[Tersoff (force field)] Si3C5 (space group P-43m, no. 215): enthalpy of mixing ΔH_mix with respect to pure Fd-3m carbon and Fd-3m silicon = 89.14 meV/atom